First-principles data

Formula & Case & Functional & Remark & Result \\
\hline
surface reaction Ta(NH$_2$)F$_5$(a) → Ta(NH)F$_5$(a) + H(a) on the N termination of ε-TaN(10-11) & - & harmonic transition-state theory on optB88-vdW//rev-vdW-DF2 & the same calculation in rev-vdW-DF2 missed its lab check on barriers; a bond is so stretched that an adsorbate may be little more than its pieces; the barrier may be far too high, as the path may not begin at the reactant's lowest pose; further bonds break past the saddle & log10 of the forward rate constant in s⁻¹ (200 °C) -2.9; log10 of the forward rate constant in s⁻¹ (300 °C) 0.1; log10 of the forward rate constant in s⁻¹ (400 °C) 2.2 \\
BH$_2$N(C(CH$_3$)(NCH$_3$))(CH$_3$)* → Me-amd* + BH$_2$* on the Cu(111) surface & Me-amd: N,N'-dimethylacetamidinate & harmonic transition-state theory on optB88-vdW//rev-vdW-DF2 & the same calculation in rev-vdW-DF2 missed its lab check on barriers & log10 of the forward rate constant in s⁻¹ (200 °C) 2.3; log10 of the forward rate constant in s⁻¹ (300 °C) 4.3; log10 of the forward rate constant in s⁻¹ (400 °C) 5.7; log10 of the backward rate constant in s⁻¹ (300 °C, per site at unit coverages) 11.9; log10 of the reaction probability per collision from the gas (300 °C) -4.6 \\
reaction Mo((CH3)3CN)2(N(CH3)2)2* → Mo((CH3)3CN)2(CH3NCH2)(N(CH3)2)* + H* on Mo(321) & - & harmonic transition-state theory on rev-vdW-DF2 & this method missed its lab check on barriers; only an estimate, as no saddle converged; further bonds break past the saddle & log10 of the forward rate constant in s⁻¹ (200 °C) 9.2; log10 of the forward rate constant in s⁻¹ (300 °C) 9.7; log10 of the forward rate constant in s⁻¹ (400 °C) 10.1; log10 of the backward rate constant in s⁻¹ (300 °C, per site at unit coverages) -3.9; log10 of the reaction probability per collision from the gas (300 °C) 0.0 \\
surface reaction H$_2$_ads → 2 H_ads at the N/Ti-terminated (100) surface of TiN & - & harmonic transition-state theory on r2SCAN+rVV10//rev-vdW-DF2 & the same calculation in rev-vdW-DF2 missed its lab check on barriers & log10 of the forward rate constant in s⁻¹ (200 °C) 3.1; log10 of the forward rate constant in s⁻¹ (300 °C) 4.5; log10 of the forward rate constant in s⁻¹ (400 °C) 5.5; log10 of the backward rate constant in s⁻¹ (300 °C, per site at unit coverages) 8.0; log10 of the reaction probability per collision from the gas (300 °C) -8.2 \\
Rh(CH$_2$CHCHCH$_2$)(a) → Rh(CH$_2$CHCHCH)(a) + H(a) on the Rh(111) facet & - & harmonic transition-state theory on RPBE//rev-vdW-DF2 & - & log10 of the forward rate constant in s⁻¹ (200 °C) 7.4; log10 of the forward rate constant in s⁻¹ (300 °C) 8.3; log10 of the forward rate constant in s⁻¹ (400 °C) 8.9; log10 of the backward rate constant in s⁻¹ (300 °C, per site at unit coverages) 8.8 \\
*SiFCH3 → *SiCH3 + *F on the Co/Si-terminated CoSi(100) facet & - & harmonic transition-state theory on r2SCAN+rVV10//rev-vdW-DF2 & the same calculation in rev-vdW-DF2 missed its lab check on barriers; the slab's lower magnetic state isn't used & log10 of the forward rate constant in s⁻¹ (200 °C) 7.6; log10 of the forward rate constant in s⁻¹ (300 °C) 8.3; log10 of the forward rate constant in s⁻¹ (400 °C) 8.8; log10 of the backward rate constant in s⁻¹ (300 °C, per site at unit coverages) 10.1 \\
reaction SiH2OC(CH3)(CHC(CH3)(O))* → acac* + SiH2* on Sc/Si-terminated ScSi(010) (axes c < a < b) & acac: acetylacetonate & harmonic transition-state theory on optB88-vdW//rev-vdW-DF2 & the same calculation in rev-vdW-DF2 missed its lab check on barriers; the program warned about an electronic state & log10 of the forward rate constant in s⁻¹ (200 °C) 9.1; log10 of the forward rate constant in s⁻¹ (300 °C) 9.8; log10 of the forward rate constant in s⁻¹ (400 °C) 10.3; log10 of the backward rate constant in s⁻¹ (300 °C, per site at unit coverages) 5.3 \\
isomerization of the cyclic adsorbate cyclo[CCCH$_2$CHCCCH$_2$CH]* to ring-opened CCH$_2$CHCCCH$_2$CHC* on Ir(111) & - & harmonic transition-state theory on rev-vdW-DF2 & this method missed its lab check on barriers & log10 of the forward rate constant in s⁻¹ (200 °C) 0.5; log10 of the forward rate constant in s⁻¹ (300 °C) 2.8; log10 of the forward rate constant in s⁻¹ (400 °C) 4.4; log10 of the backward rate constant in s⁻¹ (300 °C) -3.1 \\